Simulation summary

Within WC, Sc2FeRu in P4/mmm (remark: doubtful: it includes the strain energy of another functional's geometry) is found to have an energy of mixing ΔE_mix (reference states: ScFe and ScRu, both in space group Pm-3m) of 1.220 meV per atom.
Sc4FeRu3 in Im-3m was studied in PBEsol, where its energy of mixing ΔE_mix (reference states: ScFe and ScRu, both in space group Pm-3m) equals -2.402 meV per atom, its VRH Poisson's ratio equals 0.333, its longitudinal acoustic velocity (polycrystalline average) equals 5.412 km/s, its polycrystalline transverse sound velocity equals 2.708 km/s and its θD from elastic constants equals 360.8 K.